First-principles data

B2 RuGa (space group Pm-3m) by linear response in LDA → largest Stoner factor 0.60